Computed values

Compound  Space group  System  Functional  Remark  Result
Sr6YAl(BO3)6  R-3  Si on Al's site, in the growth that favours it most  r2SCAN with HSE06 band edges  -  defect formation enthalpy with the Fermi energy at midgap 0.40 eV
GaMgF5  C2221  lithium-on-magnesium substitution  HSE06  further charges may be stable  (0/-) defect level above the top of the valence band 1.31 eV; (0/-) defect level below the bottom of the conduction band 7.03 eV
γ-Rh2SrAs2  -  neutral strontium vacancy, at the Sr-rich extreme  r2SCAN  -  unrelaxed defect formation energy 2.53 eV; total moment difference (final − initial) 0.0 μB
LaSi2P6  Cmc21  lanthanum vacancy, 4a site at x = 0, y = 0.31, z = 0.98, growth conditions giving the lowest defect formation energy  r2SCAN with HSE06 band edges  further charges may be stable  defect formation energy at the valence band maximum (q = 0) 2.10 eV; defect formation energy at the valence band maximum (q = -1) 3.51 eV; defect formation energy at the valence band maximum (q = -2) 4.28 eV; defect formation energy at the valence band maximum (q = -3) 5.28 eV
FeB-type NiY  -  (100) facet, outermost layer Y, subsurface Ni  r2SCAN  -  change in distance of the outermost Y atoms from the slab midplane on relaxation -0.16 Å
NbLi3O4  P2/c  hydrogen interstitial  HSE06  further charges may be stable  (+/-) defect level above the top of the valence band 4.64 eV; (+/-) defect level below the bottom of the conduction band 0.83 eV
Li2OHI  Pnma  hydrogen vacancy  HSE06  -  (+/0) defect level above the top of the valence band 1.58 eV; (+/0) defect level below the bottom of the conduction band 3.87 eV; (0/-) defect level above the top of the valence band 2.27 eV; (0/-) defect level below the bottom of the conduction band 3.18 eV
YbTl  Pm-3m  (110) surface, ending in YbTl over YbTl  r2SCAN  -  isotropic part of the surface stress tensor (positive for tension) 0.8 N/m
omega-Hf  -  (0001) facet, outermost layer Hf, subsurface 2 Hf and, on the other side, outermost layer 2 Hf, subsurface Hf  r2SCAN  -  average surface energy 2.21 J/m^2; half the trace of the mean surface stress tensor (tensile positive) 1.5 N/m
Al4Ba7Ge9  Fmm2  (131) facet, outermost layer Ge, subsurface Ba, Ge and Ba  r2SCAN  -  E_vac − E_F 2.94 eV
ErNaS2  R-3m  sulfur interstitial  HSE06  4f levels left out  (2+/+) defect level above the top of the valence band 0.39 eV; (2+/+) defect level below the bottom of the conduction band 2.86 eV; (+/0) defect level above the top of the valence band 0.45 eV; (+/0) defect level below the bottom of the conduction band 2.80 eV; (0/2-) defect level above the top of the valence band 3.10 eV; (0/2-) defect level below the bottom of the conduction band 0.16 eV
orthorhombic TiY2O5  Pnma  niobium-on-titanium substitution  HSE06  -  (+/0) defect level above the top of the valence band 4.12 eV; (+/0) defect level below the bottom of the conduction band 1.07 eV; (0/-) defect level above the top of the valence band 5.07 eV; (0/-) defect level below the bottom of the conduction band 0.12 eV
La6Co13Sn  I4/mcm  (101) surface, ending in La over Co and LaCo  r2SCAN  -  E_vac − E_F 2.52 eV
SnK2Br6  P4/mnc  (201) facet, outermost layer a half-occupied layer of Br, subsurface a half-occupied layer of Br, a half-occupied layer of K2Br2, a half-occupied layer of Br, Sn, a half-occupied layer of Br and K2Br2  r2SCAN+rVV10  -  filled surface-state position with respect to the VB maximum 0.27 eV; isotropic part of the surface stress tensor (positive for tension) 0.0 N/m
β-Ga2O3  C2/m  beryllium-on-gallium substitution complexed with a sulfur-on-oxygen substitution  HSE06  -  (3+/+) defect level above the top of the valence band 1.78 eV; (3+/+) defect level below the bottom of the conduction band 2.40 eV; (+/-) defect level above the top of the valence band 2.09 eV; (+/-) defect level below the bottom of the conduction band 2.09 eV
Co7Ge4  P-6m2  (10-10) facet, outermost layer CoGe2, subsurface Co2Ge2 and, on the other side, outermost layer 4 Co, subsurface Co2Ge2  r2SCAN  -  average surface energy 1.67 J/m^2; half the trace of the mean surface stress tensor (tensile positive) 2.2 N/m